r2SCAN on HSE06 geometries run on zinc-blende GaAs (F-43m), O on As's site next to Se on As's site, charge +1, spin 1/2, about Cs symmetry, nucleus: As with 4 Ga at 2.45 to 2.46 Å, 6.22 Å from the atom with the most spin, mean of 2 alike (remark: this charge is never the stable one; the isotropic part lacks core polarization; in a test radical the isotropic part was over 25% off the all-electron value) finished: isotropic hyperfine coupling to arsenic-75 = 45.4 MHz, ⁷⁵As dipolar hyperfine coupling A_dip (A∥ = A_iso + 2A_dip) = 6.72 MHz